crystal  symmetry  method  result
PdThLiGe₂  I-4m2  r²SCAN  PDOS(E_F) of thorium 6d orbitals per eV per atom of Th 0.39; PDOS(E_F) of thorium 5f orbitals per eV per atom of Th 0.18; PDOS(E_F) of palladium 4d orbitals per eV per atom of Pd 0.15; PDOS(E_F) of germanium 4s orbitals per eV per atom of Ge 0.013; PDOS(E_F) of germanium 4p orbitals per eV per atom of Ge 0.22
AgPd₉Sb₂  P4/mmm  r²SCAN  PDOS(E_F) of palladium 4d orbitals per eV per atom of Pd 0.48; PDOS(E_F) of silver 4d orbitals per eV per atom of Ag 0.088; PDOS(E_F) of antimony 5s orbitals per eV per atom of Sb 0.063; PDOS(E_F) of antimony 5p orbitals per eV per atom of Sb 0.23